DFT results

Calculations on SrO (P63/mmc) (started as P63/mmc) with HSE06 yield a theoretical energy gap of 4.01 eV. Experiment gives SrO (Fm-3m) a band gap of 5.8 eV. Calculations on C3Si2Ti (P3m1, No. 156) with r2SCAN yield an E_form of -0.27 eV per atom. With PBEsol, we obtain for AlCuPt2 (Pmmm, No. 47) (remark: without LO-TO splitting) a highest-frequency Γ mode without LO–TO splitting of 298 cm^-1. Calculations on MoNi2Ru (Pmm2, No. 25) with HSE06 yield a theoretical energy gap of 0.00 eV. Calculations on kesterite Ag2S4SiZn with LDA yield a V/N of 19.6 A^3/atom. With r2SCAN+D3(BJ), we obtain for H2SO4 (C2/c) (at 6 GPa) a theoretical direct band gap of 7.944 eV. Calculations on LiNOTi (Pmmn, No. 59) with r2SCAN yield an E_form of -2.24 eV per atom. With HSE06, we obtain for Cd2SnTe3 (Pmn2_1, No. 31) a theoretical direct band gap of 2.037 eV. With TPSS, we obtain for Ba4OTe3 (Pm-3m, No. 221) an electron effective mass of 0.38 m_0. With PET-MAD-S 1.6 (machine-learned potential), we obtain for CuGa2Ru (P4/mmm, No. 123) a bulk modulus B of 154 GPa. With DD-RSH-CAM, we obtain for Cs2ZrBrCl5 (Cm) a theoretical energy gap of 6.37 eV. With HSE06, we obtain for Hg3Se7Zn4 (R3, No. 146) a volumetric mass density of 6.550 g/cm^3, an average nearest-neighbor distance of 2.511 Å, a lattice parameter a of 11.03 Å, a c-axis lattice parameter of 10.22 Å and an average distance from the Hg site to its 4 nearest neighbors of 2.660 Å. Calculations on Bi3AsSe6 (R3m) (+2% biaxial strain in the (0001) plane) with HISS yield a theoretical direct band gap of 0.555 eV. Calculations on Ag5Ni (Cmmm, No. 65) with HSE06 yield a theoretical energy gap of 0.00 eV. Calculations on HfIn5Pt4 (C2/m, No. 12) with HSEsol yield a theoretical energy gap of 0.00 eV. Calculations on MgRbSb (P4/nmm, No. 129) with PET-OMat-S+D3(BJ) (machine-learned potential) yield a G_Hill of 13.54 GPa, a VRH-averaged elastic modulus E of 34.08 GPa, a single-crystal elastic constant C11 of 51.89 GPa, a single-crystal elastic constant C12 of 8.77 GPa, a single-crystal elastic constant C13 of 14.09 GPa and a single-crystal elastic constant C33 of 35.55 GPa. Calculations on Ag3AuMg2Y2 (I4mm, No. 107) with r2SCAN yield a V/N of 20.9 A^3/atom. Calculations on InRbS4Y2 (P-6m2, No. 187) with r2SCAN yield a V/N of 26.5 A^3/atom. With MACE-MPA-0 (machine-learned potential), we obtain for N2O3Y4 (C2/m, No. 12) an E_form of -2.63 eV per atom. With r2SCAN, we obtain for Ag2SrZn2 (I4/mmm, No. 139) a bulk modulus B of 58 GPa. Calculations on Cd2CuInSe4 (Cm, No. 8) (under biaxial strain of +2% in the (010) plane) with r2SCAN yield an E_strained − E_unstrained of 5.610 meV atom⁻¹ and an average in-plane stress (σxx + σyy)/2 (tensile > 0) of 1.681 GPa. With HSE06+D3(BJ), we obtain for ScTe3Tl (Cmc2_1, No. 36) an E_form of -0.74 eV per atom. With TASK, we obtain for FO3TeTl (P2_1/m, No. 11) a hole effective mass mh* harmonically averaged over directions of 1.323 m_0. With vdW-DF-C09, we obtain for Cr3FeAl4 (P4/mmm) (remark: not the ground state) a N(E) within ~0.2 eV of EF of 0.771 states/eV per atom, a spin polarization around the Fermi energy of -37.13 % and a highest spin magnetic moment among all atomic sites of 2.586 μ_B.